DFT results

Formula, Functional, Formation energy (reference: atom in c-Si) [eV], Migration energy [eV]
single phosphorus hop in the amorphous SiO2 network (model D) along Si(IV)-O-Si(IV) unit 1 with a bridging angle of 112°, PET-MAD (a learned potential), 3.68, 1.78